DFT results

Task: estimate the harmonic transition-state theory on rev-vdW-DF2 result for the reaction SiH3N(C(CH3)(NCH3))(CH3)* → SiH2N(C(CH3)(NCH3))(CH3)* + H* on Ru(0001) (remark: this method missed its lab check on barriers; it probably has a faster way to split; no saddle, as the path falls straight to the products; a reactant or product has no intact minimum).
Answer: log10 of the reverse rate coefficient in s⁻¹ per surface site at 300 °C, for unit coverages of the reacting species 5.9

Task: estimate the harmonic transition-state theory on RPBE//rev-vdW-DF2 result for H transfer from adsorbed SiH3N(C(CH3)(NCH(CH3)2))(CH(CH3)2) to the Ni/Si-terminated NiSi(111) surface (forming SiH2N(C(CH3)(NCH(CH3)2))(CH(CH3)2)* and H*).
Answer: log10 of the reverse rate coefficient in s⁻¹ per surface site at 300 °C, for unit coverages of the reacting species -3.8 and common logarithm of the reaction probability per molecule striking the surface from the gas at 300 °C -16.3

Q: What does harmonic transition-state theory on optB88-vdW//rev-vdW-DF2 give for the Co(NO)* ⟶ Co* + NO* dissociation on the mixed Al/Co-terminated (110) facet of CoAl (remark: the same calculation in rev-vdW-DF2 missed its lab check on barriers; the program warned about an electronic state; the saddle has no imaginary mode on a rigid slab; an earlier saddle may be higher)?
A: The log10 of the reverse rate coefficient in s⁻¹ per surface site at 300 °C, for unit coverages of the reacting species is 9.8.

Task: estimate the harmonic transition-state theory on RPBE//rev-vdW-DF2 result for BN(CH3)2* dissociation to N(CH3)2* + B* at the (111) surface of molybdenum (remark: a lower minimum than the products' lies just after the saddle).
Answer: log10 of the reverse rate coefficient in s⁻¹ per surface site at 300 °C, for unit coverages of the reacting species 6.3

Q: What does harmonic transition-state theory on rev-vdW-DF2 give for the reaction NH3* + O* → NH2* + OH* on Rh(111) (remark: this method missed its lab check on barriers)?
A: The log10 of the reverse rate coefficient in s⁻¹ per surface site at 300 °C, for unit coverages of the reacting species is 7.9.

Q: What does harmonic transition-state theory on r2SCAN+rVV10//rev-vdW-DF2 give for SiCl3N(C(CH3)(NCH3))(CH3)* → SiCl2N(C(CH3)(NCH3))(CH3)* + Cl* on Si-terminated RhSi(011) (MnP-type, b < a < c) (remark: the same calculation in rev-vdW-DF2 missed its lab check on barriers; the saddle is mainly another motion than the bond's breaking)?
A: The log10 of the reverse rate coefficient in s⁻¹ per surface site at 300 °C, for unit coverages of the reacting species is -8.3 and the common logarithm of the reaction probability per molecule striking the surface from the gas at 300 °C is 0.0.

Task: estimate the harmonic transition-state theory on optB88-vdW//rev-vdW-DF2 result for the reaction of adsorbed AlH(CH3)2 with adsorbed TiBr4 to give adsorbed AlH(CH3)2Br and adsorbed TiBr3 on Al-terminated γ-TiAl(110) (remark: the same calculation in rev-vdW-DF2 missed its lab check on barriers; a bond is so stretched that an adsorbate may be little more than its pieces; the barrier may be too low, as DFT didn't follow the whole path).
Answer: log10 of the reverse rate coefficient in s⁻¹ per surface site at 300 °C, for unit coverages of the reacting species 3.8

Task: estimate the harmonic transition-state theory on RPBE//rev-vdW-DF2 result for Ir(CH2CHCH2)2(CH2CHCH)(ads) → Ir(CH2CHCH2)2(ads) + CH2CHCH(ads) on mixed-terminated (Al/Ir) IrAl(110) (remark: a bond is so stretched that an adsorbate may be little more than its pieces).
Answer: log10 of the reverse rate coefficient in s⁻¹ per surface site at 300 °C, for unit coverages of the reacting species 6.0

Q: What does harmonic transition-state theory on RPBE//rev-vdW-DF2 give for the reaction SiH2I2* → SiH2I* + I* on Ni-terminated δ-Ni2Si(100) (axes b < a < c) (remark: a pose with a barely broken bond is lower; it probably has a faster way to split)?
A: The log10 of the reverse rate coefficient in s⁻¹ per surface site at 300 °C, for unit coverages of the reacting species is 1.1.

Q: What does harmonic transition-state theory on r2SCAN+rVV10//rev-vdW-DF2 give for the reaction CH2NH2* → CHNH2* + H* on Si-terminated hexagonal MoSi2(10-11) (remark: the same calculation in rev-vdW-DF2 missed its lab check on barriers)?
A: The log10 of the reverse rate coefficient in s⁻¹ per surface site at 300 °C, for unit coverages of the reacting species is 6.9.

Q: What does harmonic transition-state theory on r2SCAN+rVV10//rev-vdW-DF2 give for the reaction SiI* → I* + Si* on Si/Ti-terminated C54-TiSi2(131) (axes a < b < c) (remark: the same calculation in rev-vdW-DF2 missed its lab check on barriers)?
A: The log10 of the reverse rate coefficient in s⁻¹ per surface site at 300 °C, for unit coverages of the reacting species is -1.6.

Q: What does harmonic transition-state theory on r2SCAN+rVV10//rev-vdW-DF2 give for the dissociation of adsorbed Al(CH3)Cl2 into adsorbed Al(CH3)Cl and Cl on the Al/Rh-terminated RhAl(110) surface (remark: the same calculation in rev-vdW-DF2 missed its lab check on barriers; no saddle was found on the path)?
A: The log10 of the reverse rate coefficient in s⁻¹ per surface site at 300 °C, for unit coverages of the reacting species is 12.5 and the common logarithm of the reaction probability per molecule striking the surface from the gas at 300 °C is 0.0.

Task: estimate the harmonic transition-state theory on r2SCAN+rVV10//rev-vdW-DF2 result for the reaction CHCC* → CH* + C2* on Si-terminated CoSi2(111) precovered with 16.1 Si per nm² (1.12 nm² cell) (remark: the same calculation in rev-vdW-DF2 missed its lab check on clean surfaces' barriers; the barrier may be too high, as the path starts above the reactants' lowest state; the surface itself rearranges; the products may have a lower form, or attract).
Answer: log10 of the reverse rate coefficient in s⁻¹ per surface site at 300 °C, for unit coverages of the reacting species 5.1

Task: estimate the harmonic transition-state theory on optB88-vdW//rev-vdW-DF2 result for SiHN(CH3)2_ads → SiN(CH3)2_ads + H_ads on silicon-terminated tetragonal WSi2(112) (remark: the same calculation in rev-vdW-DF2 missed its lab check on barriers; the barrier may be too low, as DFT didn't follow the whole path).
Answer: log10 of the reverse rate coefficient in s⁻¹ per surface site at 300 °C, for unit coverages of the reacting species 5.8

Q: What does harmonic transition-state theory on RPBE//rev-vdW-DF2 give for *CH3N(CH3)CH2CH(CH2)O → *CH3N(CH3)CH2CHCH2 + *O on theta-CuAl2(001) (Al-terminated)?
A: The log10 of the reverse rate coefficient in s⁻¹ per surface site at 300 °C, for unit coverages of the reacting species is -1.0.

Task: estimate the harmonic transition-state theory on r2SCAN+rVV10//rev-vdW-DF2 result for the conversion of the SiI3OC(CH3)(CHC(CH3)(O)) adsorbate to acetylacetonate and SiI3 adspecies at the Si-terminated (111) face of NiSi2 (acac: acetylacetonate) (remark: the same calculation in rev-vdW-DF2 missed its lab check on barriers; only an estimate, as no saddle converged).
Answer: log10 of the reverse rate coefficient in s⁻¹ per surface site at 300 °C, for unit coverages of the reacting species 2.2 and common logarithm of the reaction probability per molecule striking the surface from the gas at 300 °C 0.0